Task: estimate the PBEsol result for RuCoSi₄ (P4/mmm, #123) (at a pressure of 12 GPa).
Answer: D(E) averaged from about 0.2 eV below to about 0.2 eV above EF 0.373 states/eV per atom